Calculated properties

Crystal; Symmetry; Case; Functional; Remark; Result
TiGeO4; Pmmm, #47; +2% uniaxial strain along [100]; PET-MAD-S 1.6 (machine-learned potential); -; "strain energy per atom 4.716 meV/atom; uniaxial stress (tension positive) 7.548 GPa"
ZnGeN2; R3m; -0.8% biaxial strain in the (0001) plane; PBE; -; "strain energy per atom 1.606 meV/atom; mean in-plane stress (negative in compression) -2.688 GPa"
Mg2Zn3O5; Cm, #8; -1.2% biaxial strain in the (001) plane; MACE-MPA-0 (machine-learned potential); -; "strain energy per atom 1.649 meV/atom; mean in-plane stress (negative in compression) -1.797 GPa"
AgCu5Sn2; Pmm2, #25; +1.6% biaxial strain in the (001) plane; r²SCAN; doubtful: the k-mesh, or the interpolation on it, may be too coarse; strain energy per atom 3.768 meV/atom